We ran r2SCAN+U on Tl2AgCeCl6 [P21/c] and found that its formation enthalpy is -1.68 eV per atom.
We ran DFT (r2SCAN) on BaPt₂Zn₉ [I4₁/amd] and found that its unscreened Drude plasma frequency ħω_p is 3.35 eV, its minimum Drude plasma frequency over polarization directions is 3.26 eV, its lowest plasmon energy is 11.85 eV, its −Re(ε)/Im(ε) at a wavelength of 633 nm is 0.50, its solar absorptivity of the opaque material is 33 % and its luminous transmittance of a 10 nm thick film is 25 %.
We ran DFT (r2SCAN) on Cu₅Ge₂ [R-3m] and found that its R(450 nm) is 36 %, its R(550 nm) is 50 %, its R(633 nm) is 83 % and its R(650 nm) is 85 %.
We ran DFT (r2SCAN) on Sc2Co3Ni [P63/mmc] and found that its magnetization is 0.49 T and its spin polarisation P(EF) is -37 %.
We ran DFT (r2SCAN) on Ag₂B₂Se₃S [C2] and found that its K is 78.5 GPa.
We ran DFT (r2SCAN) on Yb₂RhOsO₆ [C2/m] and found that its magnetic moment per atom is 0.30 μB/atom.
We ran DFT (r2SCAN) on Fe4P3 [C2/m] and found that its minimum iron–phosphorus bond distance d_min is 2.17 angstrom.
We ran DFT (r2SCAN) on Y₃Fe₇Co₂ [R-3m] and found that its fractional change in magnetic moment per fractional change in volume is 0.70 and its K is 112 GPa.